We ran r2SCAN on Co3Cu4 (100) in I4mm (6.2 Å film) and found that its surface energy is 2.1 J/m2.
We ran MACE-MPA-0 (machine-learned potential) on the (100) surface of NbSiSb in P4/nmm (9.1 Å film) and found that its surface energy is 1.4 J/m2.